Simulation summary

GeSi5 [I-4m2], -0.8% uniaxial strain along [001]; r²SCAN; computed E$_{g}$ 0.64 eV
In2S3 [R-3c]; HSE; computed E$_{g}$ 1.45 eV [expt.: In2S3 (β, I41/amd): band gap 2.0 eV]
α-cristobalite GeO$_{2}$ [P4$_{1}$2$_{1}$2], +2.25% uniaxial strain along [100]; r²SCAN+D3(BJ)-ATM; computed E$_{g}$ 4.17 eV [expt.: unstrained GeO2 (amorphous): optical gap 5.63 eV]
Cu$_{2}$Au$_{7}$ [P$\bar{3}$1m]; LDA; computed E$_{g}$ 0.00 eV
ScSn$_{2}$NbO$_{6}$ [Amm2]; CAM-B3LYP; computed E$_{g}$ 6.28 eV
Cs$_{4}$TlI$_{5}$ [I4]; GGA-PBEsol; computed E$_{g}$ 3.48 eV
B19 TiAu [Pmma], +1.5% biaxial strain in the (001) plane, other dimensions held; rVV10; computed E$_{g}$ 0.00 eV
SnB [R3m]; HSE; computed E$_{g}$ 0.00 eV